Computed values

IrCu3Al4 (Cmmm); r²SCAN; ΔE<sub>f</sub>: -0.45 eV per atom
Co4 Fe1 Ni8 (C2/m, no. 12), at 4 GPa; SevenNet-l3i5 (machine-learned potential); volume per atom: 10.6 Å³/atom
Ti2GaAl3 (R-3m), on the lattice of Hf2GaAl3; GGA-PBEsol; G<sub>VRH</sub>: 74.63 GPa; Young's modulus (Voigt–Reuss–Hill average): 172.9 GPa; C<sub>11</sub>: 184.9 GPa; C<sub>12</sub>: 33.03 GPa; C<sub>13</sub>: 35.36 GPa; C<sub>33</sub>: 181.3 GPa
Co5 Mn4 (I4/mmm, no. 139); GGA-PBEsol; ΔE<sub>f</sub>: 0.12 eV per atom
BaCaMn4Sb4 (Pm), on the lattice of BaCaMn4Bi4; GGA-PBEsol; density of states N(E) averaged over approximately E<sub>F</sub> ± 0.2 eV: 0.654 states/eV per atom; spin polarization near the Fermi level: -13.85 %; largest atomic spin magnetic moment: 3.658 μ_B
La1 Nb1 O6 Sn2 (R-3, no. 148); GGA-PBEsol; volume per atom: 14.9 Å³/atom
Fe7 V6 (R-3m, no. 166); PET-OMat-S (machine-learned potential); volume per atom: 12.0 Å³/atom
Cs1 K3 S2 (I-42d, no. 122); PBE0; calculated band gap E<sub>g</sub>: 3.70 eV